Simulation summary

fluorinated α-Al2O3(0001), with 15.3 F per nm², ligand transfer F* + SiH2Cl2 → Cl* + SiH2FCl, which hands Cl to a top Al atom (originally bonded to 3 O and 3 F), 1.37 nm² cell by rev-vdW-DF2//r²SCAN+rVV10 (remark: not checked against measurements) -> binding energy of the reactant on the surface before reaction (negative if bound) -0.24 eV, reaction energy from the separated reactants to the separated products, in the surface's lowest form found 0.68 eV
clean GaP(110), etch step *Ga + *PH2 + HBr(g) → *Ga-Br + PH3(g) (HBr turning PH2 into PH3; once the site has reacted with 2 HBr), 1.25 nm² cell by HSE06-D3(BJ)//r²SCAN+rVV10 (remark: not checked against measurements) -> binding energy of the reactant on the surface before reaction (negative if bound) -0.60 eV, ΔE (separated reactants → separated products) 0.71 eV, reaction energy from the separated reactants to the separated products, at the best site found -0.78 eV, energy of the adsorbed products relative to the separated reactants, before desorption -0.50 eV
Ge(111):H (1 H per top Ge), etch step (*Ge)GeH2Cl + HF(g) → *GeH + GeH2ClF(g) (HF breaking the last Ge-Ge back bond), 1.25 nm² cell by r²SCAN+rVV10 (remark: not checked against measurements) -> initial-state adsorption energy E$_{ad}$ (negative for binding) -0.32 eV, ΔE$_{rxn}$ with reactants and products at infinite separation 0.09 eV, reaction energy ΔE$_{r}$ (free reactants to adsorbed products, desorption excluded) -0.08 eV, desorption energy of the gas-phase product 0.18 eV
InF3(01-12), ligand transfer F* + TiCl4 → Cl* + TiFCl3, which hands Cl to a top In atom (originally bonded to 6 F; already with 1 Cl in place of as many F), 1.17 nm² cell by r²SCAN+rVV10 (remark: not checked against measurements) -> binding energy of the reactant on the surface before reaction (negative if bound) -1.83 eV, ΔE (separated reactants → separated products) -0.20 eV
H-passivated In$_{0.5}$Ga$_{0.5}$P(001) with a 2×2 reconstruction, reaction Ga(C2H5)3(g) + H* → Ga(C2H5)2* + C2H6(g) (exchange with a surface group; the molecule's C atom bonds to the surface group's H atom, and the rest of the molecule stays on the surface) at a surface P atom, one H on each dimer, 1.28 nm² cell by r²SCAN+rVV10 (remark: not checked against measurements; one random arrangement of the alloy) -> pre-reaction adsorption energy, negative when bound -1.32 eV, energy of the separated products relative to the separated reactants -1.24 eV, E(adsorbed products) − E(separated reactants), before desorption -1.59 eV, desorption energy of the gaseous product 0.35 eV
Si$_{0.5}$Ge$_{0.5}$(100)-(2×1):F (one F per dimer atom), etch step (*Ge)(*Si)(*SiF)GeF + HF(g) → (*Si)(*SiF)GeF2 + *GeH (HF breaking the Ge-Ge back bond), at the Ge that starts bonded to F at 1.75, Si at 2.40, Si at 2.47 and Ge at 2.43 Å, whose 2.43 Å bond breaks, 1.22 nm² cell by r²SCAN+rVV10 (remark: not checked against measurements; one random arrangement of the alloy) -> initial-state adsorption energy E$_{ad}$ (negative for binding) -0.56 eV, reaction energy ΔE$_{r}$ (product relative to isolated reactants) 0.19 eV
fluorine-passivated wurtzite ZnO(10-10) with 11.9 fluorine atoms per nm², ligand transfer F* + MoO2Cl2 → Cl* + MoO2FCl, which hands Cl to a top Zn atom (originally bonded to 4 F and 1 O), 1.34 nm² cell by HSE06-D3(BJ)//r²SCAN+rVV10 (remark: not checked against measurements; other bonds change too; the surface is metastable, as it has a lower form) -> binding energy of the reactant on the surface before reaction (negative if bound) -0.92 eV, ΔE (separated reactants → separated products) -0.52 eV, energy of the adsorbed products relative to the separated reactants, before desorption -0.51 eV
α-cristobalite SiO$_{2}$(101) with a single-silanol density of 4.9 nm⁻², reaction O-Si(OEt)3* + NH2 → O-Si(OEt)2(OCHMe)* + NH3 (hydrogen abstraction by a radical; following O-H* + Si(OEt)4 → O-Si(OEt)3* + EtOH; the grafted Si is bonded to one O of the surface), 1.63 nm² cell by HSE06-D3(BJ)//r²SCAN+rVV10 with a CCSD(T) cluster correction (remark: not checked against measurements; no other adsorption site was searched) -> reactant E$_{ad}$ (negative for exothermic adsorption) -0.14 eV
adsorbate-free GaAs(110), reaction In(CH3)3(g) → In(CH3)2* + CH3* (dissociative adsorption; In(CH3)2 goes to the As atom and CH3 to the Ga atom) at two top atoms that face each other across a trough (bare Ga and bare As), 1.35 nm² cell by HSE06-D3(BJ)//r²SCAN+rVV10 (remark: not checked against measurements) -> pre-reaction adsorption energy, negative when bound -1.32 eV, ΔE$_{rxn}$ from the separated reactants to the product -1.65 eV
Si(100)-(2×1) passivated with one H per dimer atom (two per dimer), etch step I(g) → I (on its neighbour Si and a further Si), with the surface's Si-Si parted (the first reaction of I• near the Si-Si back bond of (*Si)2(*SiH)SiI), 1.18 nm² cell by RPBE//r²SCAN+rVV10 (remark: not checked against measurements; the gas has taken charge in one state, which semilocal DFT tends to put too low; without the halogen atom's spin-orbit coupling) -> binding energy of the reactant on the surface before reaction (negative if bound) -0.05 eV
amorphous HfOF$_{2}$, ligand transfer F* + SiHCl(CH3)2 → Cl* + SiHF(CH3)2, which hands Cl to a top Hf atom (originally bonded to 6 F), 1.39 nm² cell by ωB97M-V//r²SCAN+rVV10 (remark: not checked against measurements; one site of one small amorphous model) -> binding energy of the reactant on the surface before reaction (negative if bound) -1.02 eV, ΔE (separated reactants → separated products) -0.13 eV, energy of the adsorbed products relative to the separated reactants, before desorption -0.86 eV, product desorption energy 0.73 eV
hydroxylated monoclinic HfO2(-111), with 2.3 terminal OH and 2.3 bridging OH per nm², reaction O-H* + SiBr4 → O-SiBr3* + HBr (first ligand exchange), 1.31 nm² cell by RPBE//r²SCAN+rVV10 (remark: not checked against measurements) -> reactant E$_{ad}$ (negative for exothermic adsorption) 0.75 eV, reaction energy from separated reactants to separated products at the most favorable site found 0.08 eV, energy of reaction with all products still adsorbed, relative to the isolated reactants 1.20 eV